crystal, symmetry, case, method, remark, result
TaN, P-62m, "dissolved Na, rich limits set by the pure elements or spontaneous vacancies, ignoring other compounds", r2SCAN, not checked against measurements; may not be converged with the cell's size; this route is in doubt, "equilibrium interstitial diffusion activation energy Q in the Ta-rich limit, measured from its lowest-energy site 9.25 eV; equilibrium interstitial diffusion activation energy Q in the N-rich limit, measured from its lowest-energy site 11.95 eV"
amorphous In-Ga-Zn oxide (In:Ga:Zn = 3:1:2), -, "Ga atom (bonded to 4 O; 3.43 Å from the defect) at an O vacancy holding one H (charge -1; as H on metal; the missing O was bonded to 1 In and 2 Zn; nearest metals Zn at 1.8 Å, Zn at 2.0 Å, In at 2.1 Å, In at 3.3 Å and Ga at 3.4 Å)", HSE06 on r2SCAN geometries, "such values missed their lab check; a learned potential made the glass; it may ionize in a larger cell; metals trap two of the electrons, and in HSE06 such forms are almost never as stable as charge +1", ⁷¹Ga NMR quadrupolar coupling parameter C_Q 22.8 MHz
zinc-blende CdS, -, gadolinium incorporated on the cadmium sublattice, r2SCAN, -, "net atomic charge of Gd from Bader analysis, defect charge state +1 1.92 e"
"ZrO2(-111) (monoclinic, clean surface)", -, "C atom (in C12H29N3Ta; bonded to 2 H, N and C; one of 4 alike) of reacted Ta(NtBu)(NEt2)3 (split into C12H29N3Ta (on O and Zr) and C4H10N (on Zr)), coverage 0.56 per nm²", HSE06 ΔSCF on r2SCAN+rVV10 geometries, not checked against measurements; other products may be lower, "core-level C 1s binding-energy shift (relative to C bonded to 2 H, N and C in gaseous Ta(NtBu)(NEt2)3, a mean over 6 such atoms) 0.37 eV"
amorphous In-Ga-Zn-O (In:Ga:Zn = 2:1:1), -, "O atom (bonded to 2 In, 1 Ga and 1 Zn; 3.18 Å from the defect) at an O vacancy holding one H (charge -1; as H on metal; the missing O was bonded to 1 Ga and 2 Zn; nearest metals Zn at 1.6 Å, Ga at 1.6 Å, Zn at 2.6 Å, Zn at 2.7 Å and Zn at 3.4 Å)", r2SCAN, "such values missed their lab check; a learned potential made the glass; it may ionize in a larger cell; metals trap two of the electrons, and in HSE06 such forms are almost never as stable as charge +1", nuclear quadrupole coupling constant C_Q of ¹⁷O 2.63 MHz; quadrupolar asymmetry parameter ηQ 0.42
non-crystalline In-Ga oxide of metal composition In:Ga = 1:5, -, "O atom (bonded to 1 In and 2 Ga; 3.81 Å from the defect) at interstitial H (charge -1; as H on metal; nearest metals Ga at 1.5 Å, Ga at 2.2 Å, Ga at 2.6 Å, Ga at 3.2 Å and Ga at 3.3 Å)", LAK on r2SCAN geometries, such values missed their lab check; a learned potential made the glass; usually not the lowest form at this charge, nuclear quadrupole coupling constant C_Q of ¹⁷O 3.68 MHz
SiH2(NEt2)2 adsorbed on bare Ta(110), -, "coverage 0.81 per nm², intact", r2SCAN+rVV10, "this method missed its lab check; at best metastable, as a reacted form is lower in r2SCAN+rVV10", "adsorption energy, defined as E(adsorbate/surface) − E(surface) − E(free adsorbate) -3.44 eV"
α-Al2O3, R-3c, "interstitial Pt, net spin 1 μB at charge -1 and 0 μB at charge -2, in a metastable form at charge -2", HISS + one-dimensional multiphonon theory with HSE06 coupling, "one charge is never the lowest (negative U); depends on where the coupling is taken; such values missed their lab check badly, and real capture can be far faster", "direct multiphonon electron capture cross-section at room temperature, charge state -1 1.5e-17 cm²"
non-crystalline TiSi2O6, -, "one NH3 molecule, at one cell's lowest site, centred 2.28 Å from the nearest atom of the undisturbed glass, closest contact N to Si 1.95 Å", r2SCAN+rVV10, not checked against measurements; a learned potential made the glass, "solution energy (relative to the free gas, negative if bound) -1.10 eV; ZPE correction to the solution energy 0.18 eV"
Ti4 cluster adsorbed on clean NiAl(110), -, lowest flat-lying form, r2SCAN+rVV10, -, minimum Ti–Ti distance within the cluster 2.45 Å; nearest-neighbour distance to surface Ni 2.34 Å; net spin magnetisation of the cluster by Hirshfeld partitioning 1.2 Bohr magnetons; cluster adhesion energy referenced to the unrelaxed gas-phase cluster in its supported shape (positive means bound) 11.37 eV
the aqueous cleavage of the Si-N bond of Si(NH2)3-NH2 (a cluster model of silicon nitride) by HF, -, "4 further explicit waters, etchant at 1 mol/L, associative path", PBE0-D3(BJ)/SMD//B3LYP-D4, this method missed its lab check; ωB97M-V's Si-N barriers are far below those from measured etch rates, activation free energy at 25 °C (largest rise from the reactants or any earlier minimum) 25.9 kJ mol⁻¹; log10 of the per-bond transition state theory rate in s⁻¹ at 25 °C in 1 M etchant 8.3
diamond-cubic Ge, Fd-3m, "Te on Ge's site, in its lowest form at each charge", r2SCAN, -, "elastic dipole P at charge +2, Fermi level at the valence band maximum, with Pij = P δij (positive for expansion of the host) 8.6 eV"